Simulation summary

DFT-r2SCAN predicts that the V(O)× defect in Ba3ZnSb2O9 in #194 has a change of the net moment by a vacancy of 0.00 μB.
a fit to the RPA's screening (on r²SCAN's bands) gives KAg2TaSe4 in #40 an inverse range of the screening of 1.19 Å⁻¹.
DFT-r2SCAN predicts that Y3Si4 in #63 has a bulk modulus of 79 GPa.
r²SCAN+rVV10 gives Rb2AgTaS4 in Fddd a net magnetic moment of 0.00 μB per atom.
DFT-r2SCAN gives LaCuGa2 in #65 a net magnetic moment of 0.00 μB per atom.
DFT-r2SCAN predicts that NaCo2B2 in #139 has a density of 4.26 g/cm³, an energy above competing phases of 241 meV/atom, a cohesive energy of 4.57 eV/atom and a states at Fermi level of 0.38 per eV per atom.
DFT-r2SCAN gives the (100) surface plane of B1 YSb a work function of 4.07 eV.
DFT-PBEsol gives Sc6GaS4 in #63 a formation energy of -1.63 eV per atom.
r²SCAN+rVV10 predicts that a neutral Ag vacancy in Ag2PbSeS2 in Cmc21 has a change of the net moment by a vacancy of 0.00 μB.
RPBE gives the (010) surface plane of NbTe5 in #63 an adsorption energy of H by RPBE of 0.89 eV, an adsorption energy of Cl by RPBE of 0.30 eV and an adsorption energy of H less that of Cl by RPBE of 0.59 eV.
RPBE predicts that the (100) surface of rock-salt ZrN in Fm-3m (remark: on (100), with the saddle 0.05 eV below the gas) has a barrier to splitting gaseous H2O in RPBE of 0.00 eV.
r²SCAN+rVV10 gives the (120) surface plane of Ba4InI3 in #13 a work function of 2.11 eV.
DFT-r2SCAN predicts that Mn4FeGa in #8 has a bulk modulus of 95 GPa.
DFT-r2SCAN predicts that the (001) surface plane of Mg2PtGe2 in #12 has a surface energy of 0.88 J/m².
r²SCANh predicts that Cu4Al4(SO4)7(SeO4) in #8 has a volume of 12.6 Å³ per atom.
DFT-r2SCAN predicts that Pd4CuAl in #12 has a density of 10.19 g/cm³, an energy above competing phases of 8 meV/atom, a cohesive energy of 4.48 eV/atom and a states at Fermi level of 0.32 per eV per atom.